First-principles data

compound	symmetry	system	method	remark	formation energy [eV]
SrRhAs	P63/mmc	neutral As interstitial, 24-atom cell, from the pure elements	PET-OMat-S (machine-learned potential)	-	0.61
Ca2Ni2GaC	Immm, no. 71	neutral carbon-site vacancy (VC), 24-atom cell, from the pure elements	r2SCAN	-	1.18
ordered In0.8Al0.2P0.4As0.6	Cm, no. 8	neutral indium-site vacancy (VIn) (site 1 of 4), 30-atom cell, from the pure elements	PET-OMat-S+D3(BJ) (machine-learned potential)	doubtful: this method may have relaxed the cell to another structure than the given one	3.74
CdZn5S6	R3, no. 146	neutral hydrogen interstitial (H_i), 24-atom cell, from the pure elements	HSE06	doubtful: it includes the strain energy of another functional's geometry	2.42
YScIn2N4	C2/m	neutral Sc-on-In antisite (site 2 of 2), 32-atom cell, from the pure elements	optB88-vdW	doubtful: it includes the strain energy of another functional's geometry	-4.44
In3Al3P4Sb2	P1, no. 1	neutral antimony interstitial (Sb_i), 48-atom cell, from the pure elements	r2SCAN	-	2.95
Ga3Se4	P-43m, no. 215	neutral carbon interstitial (C_i), 28-atom cell, Se-rich	TM	doubtful: it includes the strain energy of another functional's geometry	2.10
MgRuNiGa	Pmmm, no. 47	neutral ruthenium on the magnesium site (RuMg), 32-atom cell, from the pure elements	r2SCAN+rVV10	-	0.85